Simulation summary

Crystal, Space group, Case, Theory, Remark, Result
ceria (CeO2), Fm-3m, Mg on Ce's site, r2SCAN, this charge state isn't settled, "distance from the Mg atom to its nearest neighbour, O (charge +4) 2.03 Å; displacement of the Mg atom from the lattice site (charge +4) 0.57 Å; distance from the Mg atom to its nearest neighbour, O (charge +3) 2.05 Å; displacement of the Mg atom from the lattice site (charge +3) 0.48 Å; distance from the Mg atom to its nearest neighbour, O (charge +1) 2.03 Å; displacement of the Mg atom from the lattice site (charge +1) 0.56 Å"
gaseous OsF⁻, -, "quintet, anion of: osmium monofluoride", ωB97X-D3(BJ), -, zero-point energy 0.029 eV; harmonic wavenumber 460 cm-1
tetragonal Sn3Ba5, "I4/mcm, #140", after r2SCAN structural relaxation, HSE06, "its Fermi surface is small, so slight doping could change this greatly", ballistic conductance per area (across the (001) plane) 0.0138 ×10¹⁵ S/m²; ballistic conductance per area (across the (100) plane) 0.0271 ×10¹⁵ S/m²; ballistic conductance per area (across the (110) plane) 0.0281 ×10¹⁵ S/m²; ballistic conductance per area (across the (101) plane) 0.0257 ×10¹⁵ S/m²; ballistic conductance per area (across the (111) plane) 0.0272 ×10¹⁵ S/m²
SiI3OC(CH3)(CHC(CH3)(O))(a) → acac(a) + SiI3(a) on NiSi (111) with Ni/Si termination, -, acac: acetylacetonate, harmonic transition-state theory on RPBE//rev-vdW-DF2, "only an estimate, as no saddle converged", "log10 of the backward rate constant in s⁻¹ (300 °C, per site at unit coverages) -3.6; log10 of the reaction probability per collision from the gas (300 °C) -11.5"
adsorbed layer of H atoms on Al/Rh-terminated RhAl(110), -, surface cell area 1.01 nm², rev-vdW-DF2, not checked against measurements, "mean formation energy per adsorbate (1.0 per nm², against H2(g)) -0.49 eV; mean formation energy per adsorbate (4.0 per nm², against H2(g)) -0.45 eV; mean formation energy per adsorbate (5.9 per nm², against H2(g)) -0.44 eV; mean formation energy per adsorbate (7.9 per nm², against H2(g)) -0.42 eV; mean formation energy per adsorbate (11.9 per nm², against H2(g)) -0.31 eV; mean formation energy per adsorbate (13.8 per nm², against H2(g)) -0.29 eV"
SiI3CH3* fragmentation step giving CH3* + SiI3* on an Cu(111) slab, -, -, harmonic transition-state theory on RPBE//rev-vdW-DF2, "the path may rise further; only an estimate, as no saddle converged; further bonds break past the saddle; the reactant is unbound in this method, so this means little", log10 of the forward rate constant in s⁻¹ (200 °C) 11.7; log10 of the forward rate constant in s⁻¹ (300 °C) 12.1; log10 of the forward rate constant in s⁻¹ (400 °C) 12.2
amorphous HfO2 with 6.7 OH/nm², -, "reaction [C3H7O]* + HfCp(NMe2)3 → NMe2* + [C3H7O]Hf(C5H5)(NMe2)2 (HfCp(NMe2)3 = (cyclopentadienyl)tris(dimethylamido)hafnium) at a full inhibitor layer of isopropanol (bound by iPrOH + OH* → C3H7O* + H2O; 5.0 per nm²), less one molecule per cell,, 1.19 nm² periodic slab, gas held at 10 Pa", transition-state theory on r2SCAN+rVV10, "not checked against measurements; from a constrained structure, not a true saddle; one patch of a glass that a learned potential made; the final products' energy is unknown; with estimated vibrations", "log10 of the net rate per site in s⁻¹, ignoring competing reactions (150 °C) -48.9; log10 of the net rate per site in s⁻¹, ignoring competing reactions (250 °C) -40.9; log10 of the net rate per site in s⁻¹, ignoring competing reactions (350 °C) -35.5"
2H-WSe2, P63/mmc, "vacancy of Se next to a vacancy of W, 2H polytype, at the measured lattice, charge 0, atom: Se with 3 W at 2.45 to 2.56 Å, 3.2 Å from the defect", PBEsol ΔSCF on r2SCAN geometries, "such values missed their lab check, which had only other elements", core-level Se 3d binding-energy shift (relative to the perfect crystal) 0.22 eV
bare Cu(111) versus methylated amorphous SiO2 (SiOCH model) with 2.8 Si-CH3 per nm² and 1.4 OH per nm², -, "initial uptake of RuO4 after the inhibitor CF3COOH (100 Pa; a layer with a one-molecule gap in each cell wherever it stays), precursor supplied at 10 Pa", transition-state theory on rev-vdW-DF2//r2SCAN+rVV10 (no better than guessing on published processes), "this method missed its lab check on sticking probabilities; first steps on ideal surfaces, not a film's selectivity; one patch of a glass that a learned potential made; the slab may have a lower form; this approach missed its lab check on selectivity; uptake on Cu(111) is rough; uptake on SiOCH may be too low", log10 of the uptake rate on Cu(111) over that on SiOCH (150 °C) 13.8; log10 of the uptake rate on Cu(111) over that on SiOCH (250 °C) 11.9; log10 of the uptake rate on Cu(111) over that on SiOCH (350 °C) 10.6
α-cristobalite SiO2(101) with 4.9 single silanols per nm², -, "reaction O-AlMeCl* + NH3 → O-AlCl(NH2)* + CH4 (co-reactant's ligand exchange; following O-H* + AlMe2Cl → O-AlMeCl* + CH4; the grafted Al is bonded to one O and one OH of the surface), 1.63 nm² cell", ωB97M-V//r2SCAN+rVV10 with a CCSD(T) cluster correction, r2SCAN+rVV10 missed its lab check on barriers; the saddle covers only part of the step, activation barrier (from the adsorbed state) 1.49 eV; transition-state energy (relative to the separated reactants) 0.28 eV; reverse barrier (from the adsorbed products) 1.30 eV
gas-phase dissociative ionization e⁻ + InMe3(NMe3) → InMe2(NMe3)⁺ + CH3 + 2 e⁻, -, -, ωB97M-V//ωB97X-D3(BJ), not checked against measurements, thermochemical threshold energy at 0 K 7.80 eV
CH3C(CH2)(CH3)NH2* → CH3C(CH2)2NH2* + H* on the Mo/N-terminated β-Mo2N(001) surface, -, -, optB88-vdW//rev-vdW-DF2, the same calculation in rev-vdW-DF2 missed its lab check, activation barrier from the adsorbed reactant 0.77 eV
alpha-Ge, -, "B_Ge-F_i complex, at the measured lattice, charge 0, atom: Ge with 1 F at 1.97 Å and 3 Ge at 2.42 to 2.43 Å, 2.0 Å from the defect", PBEsol ΔSCF on r2SCAN geometries, "such values missed their lab check; one k-point can split like atoms by about 0.3 eV; less sure, as charge may have moved towards the hole", core-level Ge 2p binding-energy shift (relative to the perfect crystal) 0.64 eV
gaseous Ni(MeCp)(allyl), -, -, PBE0-D3(BJ), -, shortest Ni-C distance (centre to ligand) 1.918 Å; longest Ni-C distance (centre to ligand) 2.156 Å; intrinsic atomic orbital charge on the central Ni 0.88 e; Bader charge on the central Ni 0.57 e
unimolecular decomposition of TaHCl3(g) to TaCl3(g) and H(g), -, -, CCSD(T)//ωB97X-D3(BJ), not checked against measurements; a ground state's spin is unsure, bond dissociation energy at 0 K 2.79 eV
bare C54-TiSi2(001), -, "reaction Ru(EtCp)(NC4H4) → Ru(EtCp)* + NC4H4* (Ru(EtCp)(NC4H4) = (ethylcyclopentadienyl)(pyrrolyl)ruthenium), 1.57 nm² cell", r2SCAN+rVV10, this method missed its lab check on barriers; a higher saddle may lie on the way; the adsorbed molecule has a nearly broken bond; the slab has a lower form, activation barrier (from the adsorbed state) 0.55 eV
bilayer of WSSe (Se-W-S from the bottom) on MoSSe (S-Mo-Se from the bottom) in AbA BcB stacking, -, "anion positions in capital letters, lowest plane first, strained to remove the lattice mismatch", optB86b-vdW, not checked against measurements, calculated band gap 1.3 eV
one H2O molecule on free-standing monolayer h-BN with a four-atom hole (one N and its three neighbours) whose 6 rim atoms are replaced by O, -, -, transition-state theory on rev-vdW-DF2 on r2SCAN+rVV10 geometries, "not checked against measurements; rough, by a factor of ten or more; no tunnelling", "log10 of the rate of crossing the barrier through the sheet in s⁻¹ (per opening, from the gas at 1 bar, 25 °C) -6.0; log10 of the rate of crossing the barrier through the sheet in s⁻¹ (per opening, from the gas at 1 bar, 400 °C) -0.1"
amorphous Si3N4 surface with 4.3 F/nm² and 4.3 NH/nm², -, "etch step (*N)SiF3 + H(g) → *N• + SiHF3(g) (H• breaking the last Si-N back bond, from the Si side; once the site has reacted with 2 HF), at a site with one Si that starts bonded to F at 1.57, F at 1.58, F at 1.58 and N at 1.67 Å, whose 1.67 Å bond breaks, 1.16 nm² cell", RPBE//r2SCAN+rVV10, "not checked against measurements; its edge-sharing tetrahedra may be unusually reactive; one patch of a glass that a learned potential made; one site of one small amorphous model; the surface is metastable, as it has a lower form", "reaction energy (from the separated reactants to the separated products) 0.26 eV; reaction energy (from the separated reactants to the adsorbed products, before desorption) 0.34 eV; desorption energy of the gaseous product -0.09 eV"
antimony-doped SnO2 (space group P42/mnm) with 4.17% of the tin substituted (1.1×10²¹ dopant atoms/cm³), -, "neutral dopants arranged periodically, fixed undoped r2SCAN cell, without spin-orbit interaction", HSE06 on r2SCAN geometries, not checked against measurements; the Fermi level is uncertain, Fermi level above the conduction band edge 1.350 eV
C-decorated Σ11 (113)[1-10] STGB of FCC Ir, -, "solute in interstitial positions, 2.72 per nm² of boundary area", PBEsol + Landauer transport, the same calculation in r2SCAN missed its lab check on pure metals' clean boundaries, specific resistance added to the clean boundary's 0.062 fΩ m²; specific resistance 0.343 fΩ m²; mean electron reflection probability 41.2 %; Landauer conductance per area 1.203 ×10¹⁵ S/m²
gas-phase reaction SiMe3(NHSiMe3) + H2O → SiMe2(NHSiMe3)(OH) + CH4, -, -, CCSD(T)//PBE0-D3(BJ), not checked against measurements; the barrier from the reactants' complex may be much higher, "activation enthalpy at 298 K (one step, from separated reactants) 187.0 kJ/mol"
hexagonal InAs, "P6_3mc, #186", (0001) I2 intrinsic stacking fault, r2SCAN, -, expansion normal to the fault -0.024 Å; step in an electron's potential energy across the fault (going towards the cation face) -0.022 eV
Ge-doped polar orthorhombic ZrO2 (Pca2₁) with Ge on 6.25% of cation sites, -, "cell and ions relaxed to zero stress, single Zr30Ge2O64 SQS cell", r2SCAN, -, mean static permittivity (at fixed strain) 28.1; static permittivity along the long axis a (at fixed strain) 20.8; static permittivity along b (at fixed strain) 31.4; static permittivity along the polar axis c (at fixed strain) 32.1